Simulation summary

1. HfNbSi2 (No. 71): PET-OMat-S (machine-learned potential) (remark: without LO-TO splitting) highest phonon wavenumber at q = 0 (without LO–TO splitting) 363 cm-1
2. FeOCl, sheet: PBEsol (remark: not the ground state) near-Fermi-level density of states (DOS, window half-width ≈ 0.2 eV) 1.003 states/eV per atom, spin polarization near EF -45.50 %, largest on-site spin moment 3.351 μB